compound; case; method; remark; q_F (IAO, ground state) [e]
GaN with SiO2 films on its polar faces; "added F atom (bonded to 2 Ga at 2.08 to 2.13 Å with an angle of 114°; 1.4 Å into the GaN from the interface at the Ga face (0001) of GaN) at an N vacancy with added F (charge +2; 1.4 Å into the GaN from the interface at the Ga face (0001) of GaN) in a stack"; HSE06 hybrid DFT; one small model of the interface; -0.46
SiO2/Si0.75Ge0.25(110) stack with the Si0.75Ge0.25 coherently strained to silicon; "added F atom (bonded to 1 Si at 1.60 Å; 0.5 Å into the amorphous SiO2 from the interface) at a Si dangling bond (backed by three Si, a centre of the Pb family) with added F (charge 0; 0.1 Å into the Si0.75Ge0.25 from the interface) in a stack"; HSE06 hybrid DFT; one small model of the interface; -0.53